compound, symmetry, theory, remark, energy of mixing from In4BP5 and Al4BP5 in the Cm structure [meV/atom]
Al₃InBP₅, Cm, r2SCAN, doubtful: the cell and its end members may not have kept one structure, 5.731